Computed values

formula; case; method; remark; shortest bond from adsorbate Ir to surface Ir [Å]; shortest bond from adsorbate C to surface Ir [Å]; longest C-C bond length within the adsorbate [Å]; longest Ir-C bond length within the adsorbate [Å]
Ir(MeCp)(cod) adsorbed on Ir(211) precovered with 1.1 (MeCp) per nm²; 1.82 nm² cell, cod: 1,5-cyclooctadiene; rev-vdW-DF2; an adsorbate's ring lies on the surface, and has nearly left its metal; 2.60; 2.11; 1.54; 2.20